{"formula": "Cs4IrS2O2", "sg": "P-1", "xc": "GGA-PBEsol", "density [g/cm³]": 5.236, "mean distance to the nearest neighbour [Å]": 2.481, "lattice constant a [Å]": 6.414, "lattice constant b [Å]": 6.642, "lattice constant c [Å]": 6.666, "mean distance from O to its nearest neighbour [Å]": 1.810}
{"formula": "C2 N4 Si1", "sg": "Pn-3m, cubic", "case": "Cd_Si, 1 in 4", "xc": "mBEEF", "net spin moment of the cell [μB]": 2, "largest spin moment on one atom [μB]": 0.256}
{"formula": "Au4 Ca3 Ge2(001) slab", "sg": "C2/m, monoclinic", "case": "15.9 Å film", "xc": "SOGGA", "remark": "doubtful: it includes the strain energy of another functional's geometry", "surface energy [J/m2]": 0.77}
{"formula": "As4 Si1 Sn1 Zn2", "sg": "I-42m, tetragonal", "xc": "PET-OMat-S (machine-learned potential)", "shear modulus (Hill average) [GPa]": 33.89, "Young's modulus (Hill average) [GPa]": 85.25, "elastic constant C11 [GPa]": 90.33, "elastic constant C12 [GPa]": 43.44, "elastic constant C13 [GPa]": 43.78, "elastic constant C33 [GPa]": 85.48}